[r2SCAN] CsF6HfTl (P312, No. 149): mean Bader charge on cesium atoms = 0.95 e, mean Bader charge on thallium atoms = 0.90 e, mean Bader charge on hafnium atoms = 2.89 e, mean Bader charge on fluorine atoms = -0.79 e
[r2SCAN+U] BaCrF7 (P2_1/c, No. 14): net magnetic moment μ = 0.22 μB/atom